Calculated properties

1. In3Te4 in R-3m, Ti substituting for In (site 2 of 2), 1 in 12: r2SCAN (remark: doubtful: it includes the strain energy of another functional's geometry) substitution energy -0.6 eV
2. tetragonal HfZr3CN3(110) surface in No. 99, thickness t = 4.6 Å: r2SCAN+SOC calculated band gap 0.0 eV
3. monoclinic ZrPtSSe3 in No. 8, 2D sheet, 2 layers thick: r2SCAN+D3(BJ) (remark: doubtful) hole mass (harmonic mean over directions) 0.361 m_e
4. VSnS3Te in P3m1, neutral S vacancy (site 1 of 3), 24-atom cell, from the pure elements: rVV10 (remark: doubtful: the cell, or its vacuum, may be too small for this result) formation energy 2.6 eV
5. tetragonal VW3Cr4(110) surface in No. 123, thickness t = 8.4 Å: r2SCAN density of states within about 0.2 eV of the Fermi level 0.847 states/eV per atom
6. tetragonal Sc2NiAl(110) surface in No. 123, thickness t = 4.5 Å: PBEsol density of states within about 0.2 eV of the Fermi level 1.243 states/eV per atom
7. rhombohedral V3Mo2(11-20) surface in No. 166, thickness t = 4.2 Å: r2SCAN+SOC density of states within about 0.2 eV of the Fermi level 1.534 states/eV per atom
8. monoclinic La2I5(110) surface in No. 11, thickness t = 7.7 Å: HSE06 (remark: doubtful: this k-mesh is coarse for a metal) electron affinity 3.7 eV
9. K2HgCl4 in C2/m, (010) surface, 10.4 Å film: HSE06 electron affinity 3.8 eV
10. triclinic Au3Cu7 in No. 2, neutral antisite Cu on the Au sublattice (next to 2 Au and 10 Cu), Cu-rich limit, 30-atom supercell: HSE06 (remark: doubtful: it includes the strain energy of another functional's geometry) formation energy -0.1 eV
11. tetragonal Ti2PdZn(100) surface in No. 139, thickness t = 3.8 Å: r2SCAN work function 3.8 eV
12. rhombohedral TaSe2H in No. 160, neutral Se vacancy (site 2 of 2), simulation box of 28 atoms: HSE06+D3(BJ) calculated widest gap near the Fermi level 1.197 eV, calculated gap between filled and empty levels 1.197 eV
13. monoclinic PdAgF4 in No. 12: PBEsol volume 14 Å³ per atom
14. monoclinic KFeSSe in No. 3, neutral S vacancy, simulation box of 32 atoms: HISS calculated widest gap near the Fermi level 2.374 eV, calculated gap between filled and empty levels 2.374 eV, net spin moment of the cell 0.000 μB, largest spin moment on one atom 3.768 μB
15. tetragonal HfTa2N in No. 129, Hf-site Mo, 1/8 substitution: HSE06 density of states within about 0.4 eV of the Fermi level 0.469 states/eV per atom
16. monoclinic Co3Pt2Cu7 in No. 10: EAM (force field) transverse speed of sound in a polycrystal 2.182 km/s, elastic Debye temperature 321.7 K